DFT results

compound, symmetry, system, theory, remark, result
monoclinic HfO2, -, "complex of Hf-site Si and Hf-site La, charge 0, spin 1/2, about C1 symmetry, nucleus: La with 7 O at 2.22 to 2.60 Å, part of the defect, 4.41 Å from the atom with the most spin", r2SCAN on HSE06 geometries, "a lower, rearranged state exists; the isotropic part lacks core polarization", isotropic part of the ¹³⁹La hyperfine tensor 44.4 MHz; anisotropic HF constant b of ¹³⁹La (defined by A∥ = a + 2b) 10.8 MHz
hexagonal Re, "P6_3/mmc, #194", "isolated [2-1-10] wire in vacuum, 0.45 nm in diameter,, 3 atoms per repeat", PBEsol on rescaled r2SCAN geometries, functionals differ widely on its moments, density of states at the Fermi level 1.17 states/(eV atom)
amorphous In-Ga-Zn oxide (In:Ga:Zn = 3:1:1), -, "Ga atom (bonded to 4 O; 3.85 Å from the defect) at an O vacancy with one H 2.2 Å away (charge -1; as H on metal; the missing O was bonded to 4 In; the metals nearest to the vacant site are In at 1.8 Å, In at 2.0 Å, In at 2.4 Å, In at 2.6 Å and In at 3.7 Å)", r²SCAN, "not checked against measurements; a learned potential made the glass; it may ionize in a larger cell; metals trap two of the electrons, and in HSE06 such forms are almost never as stable as charge +1; without the cell's charged background, about 0.2 eV higher per unit of positive charge; with the core hole its sign may differ", initial-state Ga 1s core-level binding energy shift relative to the Ga average in the defect-free film 0.38 eV; initial-state Ga 1s core-level binding energy shift relative to the same atom in the defect-free structure 0.01 eV
gaseous Co(acac)(C2H4), -, name: (acetylacetonato)(ethylene)cobalt, ωB97M-V without VV10//ωB97X-D3(BJ), -, permanent electric dipole moment 0.99 D
non-crystalline SiO2 of normal mass density from a bond-switching simulation, -, "one HCl molecule, at one cell's bottleneck, in a ring of 7 Si and 7 O atoms, centred 2.13 Å from the nearest atom of the undisturbed glass, closest contact H to O 1.65 Å", rev-vdW-DF2 on r2SCAN+rVV10 geometries, not checked against measurements; the glass is a bond-switching model, "activation energy of permeability (peak of the lowest-barrier path across the glass, gas-phase reference) 1.46 eV; activation energy for diffusion, from the most stable site to the top of the easiest path through the glass 1.89 eV"
"an SnS-type monolayer of PbGeSe2 (Ge and Se above, Pb and Se below)", -, "in a form that is relaxed from a start with the two planes slid opposite ways, and the metals close together between the chalcogens, on the polar form's lattice", GGA-PBEsol, not checked against measurements, energy difference ΔE relative to the polar phase 274.72 meV per 4-atom cell
wurtzite GaN, P63mc, "Fe on Ga's site next to interstitial Be, charge +2, spin 5/2, about Cs symmetry, nucleus: Ga with 4 N at 1.93 to 1.95 Å, 3.21 Å from the atom with the most spin, mean of 2 alike", HSE, the isotropic part lacks core polarization, ⁶⁹Ga isotropic hyperfine coupling 6.70 MHz; axial hyperfine coupling constant b of ⁶⁹Ga (with A∥ = a + 2b) 1.12 MHz
single Ir adatom on the Hf(0001) surface, -, -, r2SCAN+rVV10, this method missed its lab check on metal adatoms; the program warned about an electronic state; the slab's magnetism may be an artefact, "adatom adsorption energy E_ads (gas-phase atom as zero, negative if bound) -8.484 eV"
WSSe (S-W-Se upward) sliding atop WSSe (Se-W-S upward) from AbA BcB to AbA CaC stacking, -, "under a vertical pressure of 2 GPa, sites lettered from the bottom, anions in capitals", r2SCAN+rVV10, not checked against measurements, Frenkel-Kontorova shear soliton energy 1.275 eV/nm; tensile domain wall energy γ_DW from the Frenkel-Kontorova model 2.024 eV/nm; tensile soliton width (Frenkel-Kontorova model) 5.21 nm
"Ir(111), with a quarter layer of O in fcc hollows (2×2)", -, "band of the Ir-H stretch of IrH bonded to 9 Ir (one mode per cell) at the reacting site after the step Pt(MeCp)Me3 → C9H15Pt* + H* (Pt(MeCp)Me3 dissociates at a C-H bond of the ring's methyl), 1.0 nm² cell", GGA-PBEsol, the product may have lower forms, mean bond length ⟨r⟩ of the stretching bonds 1.599 Å
Ga on As's site near the interface of Al2O3 on In0.5Ga0.5As(110), -, "0.7 Å into the In0.5Ga0.5As from interface 1, the upper (110) face of In0.5Ga0.5As against Al2O3, at a site bonded to 1 Al + 2 Ga + 1 In", HSE, one site in one model; shallow levels aren't counted; includes a wider rearrangement of the stack, stable charge state at the VBM of In0.5Ga0.5As 1 e; stable charge state at the CBM of In0.5Ga0.5As 0.00 e
5-atom indium cluster supported on monolayer SnS2 in the 1T phase, -, "lowest form found, unreacted with the surface", GGA-PBEsol, the same calculation in r2SCAN+rVV10 missed its lab check, "energy gain per atom on clustering of isolated adatoms (positive if clustering is favourable) -0.19 eV; binding energy of one atom to the rest of the adsorbed cluster, relative to an isolated adatom (positive if bound) -0.28 eV; per-atom atomisation energy of the adsorbed cluster into gas-phase atoms, leaving the clean slab 2.38 eV; fragmentation energy, N → 3 + 2 atoms, both fragments adsorbed -0.33 eV"